CrTe₃Se₈ [P3̄m1] by r²SCAN+rVV10 => density of states within about 0.4 eV of the Fermi level 0.360 states/eV per atom, spin polarisation near the Fermi level 39.92 %, largest spin moment on one atom 2.962 μB
MgCdO₂ [P4/nmm] by PBEsol => elastic constant C33 224.6 GPa, elastic constant C44 66.20 GPa, Poisson's ratio (Hill average) 0.305, longitudinal speed of sound in a polycrystal 6.176 km/s, transverse speed of sound in a polycrystal 3.272 km/s, elastic Debye temperature 484.0 K
PbGe₃ [P4̄m2] by r2SCAN (remark: without LO-TO splitting) => highest zone-center phonon 244 cm-1
KLiSn4I10 [I422] by r2SCAN => volume 38.7 Å³/atom
In₅GaAl₂N₄Sb₄ [Pm] by PBEsol => density of states within about 0.4 eV of the Fermi level 0.266 states/eV per atom
Fr₂TeCl₆ [Fm3̄m] by r2SCAN => electron effective mass 0.71 m_e
CoSi4O10 [P4/ncc] by r²SCAN+D3(BJ) => largest spin moment on one atom 2.089 μB
HfTa2SiC4 [P3m1] by HSE06 => lowest optical phonon at the zone centre (negative if imaginary) 65.14 cm⁻¹